Formula, System, Functional, Remark, Quadrupole coupling C_Q of ⁶⁷Zn [MHz]
InGaZnO4 in the amorphous phase, "Zn atom (bonded to 3 O; to 4 O without the defect; 1.66 Å from the defect) at an O vacancy (charge 0; the missing O was bonded to 1 Ga and 3 Zn; nearest metals Zn at 1.7 Å, Zn at 1.8 Å, Ga at 1.8 Å, Zn at 2.6 Å and In at 3.4 Å)", LAK on r2SCAN geometries, such values missed their lab check; a learned potential made the glass, 17.0